First-principles data

(-111) facet of monoclinic HfO2 bearing 2.3 terminal and 6.9 bridging chlorine atoms per square nanometer, reaction Mo(PhEt)2 → Mo(PhEt)* + PhEt (Mo(PhEt)2 = bis(ethylbenzene)molybdenum), 1.31 nm² supercell, gas pressure 10 Pa | transition-state theory on r2SCAN+rVV10 (remark: this method missed its lab check on sticking probabilities; a lower path may exist; a spin crossing wasn't calculated; an electron probably moves on adsorption; includes the strain of a crowded layer; the saddle may be that of another motion) | common logarithm of the net per-site reaction rate in s⁻¹ at 150 °C, competition from other reactions ignored -10.8 | common logarithm of the net per-site reaction rate in s⁻¹ at 250 °C, competition from other reactions ignored -8.9 | common logarithm of the net per-site reaction rate in s⁻¹ at 350 °C, competition from other reactions ignored -7.5 | common logarithm of the net per-site reaction rate in s⁻¹ at 450 °C, competition from other reactions ignored -6.6